DFT results

When ScRuRhGa (#216) is calculated with DFT (r2SCAN), the wavelength at the reflectance minimum is 440 nm and the reflectivity at the bottom of the spectral dip is 37 %. When Rh₅ZnB₂ (#71) is calculated with DFT (r2SCAN) (remark: metallic, and in good metals electrons carry most of the heat), the bulk modulus divided by modulus of rigidity is 2.78, the longitudinal sound velocity vL is 5.74 km s⁻¹, the transverse acoustic velocity is 2.83 km s⁻¹, the average speed of sound is 3.18 km s⁻¹, the TD is 412 K and the κL,min is 1.2 W/(m·K). When MgRh₃B (#44) is calculated with DFT (r2SCAN), the ε′(633 nm) is -7.3 and the ε2 at 633 nm is 26. When Y₂AgIn (#123) is calculated with DFT (r2SCAN), the Y 4d orbital occupancy per atom is 2.1, the barycentre of the filled part of the Y 4d band referenced to the Fermi energy is -1.97 eV, the Ag 4d orbital occupancy per atom is 9.7, the barycentre of the filled part of the Ag 4d band referenced to the Fermi energy is -5.22 eV, the In 5s orbital occupancy per atom is 1.2 and the barycentre of the filled part of the In 5s band referenced to the Fermi energy is -5.78 eV.